DFT results

| compound | space group | case | functional | remark | electron band mass [m_0] |
|---|---|---|---|---|---|
| Po3Bi2 | R-3m | ultrathin sheet, number of layers: 1 | rev-vdW-DF2 | - | 0.04 |
| Ba3SrO3 | R3m | - | N12 | doubtful: the gap is so narrow that the bands may be inverted | 0.29 |
| ordered In0.2Ga0.2Al0.6Sb | Cm | - | r²SCAN | - | 0.16 |
| Al2NP | Pmc21 | - | HSE | - | 0.26 |
| SrSiO3 | Pna2_1 | - | LDA | - | 0.48 |
| SrPb2Se3 | Immm | - | GGA-PBEsol | doubtful | 0.19 |
| Sb2SeS2 | - | sheet | r2SCAN+D4 | - | 0.20 |
| HfNAt | Pmmn | - | rev-vdW-DF2 | - | 0.38 |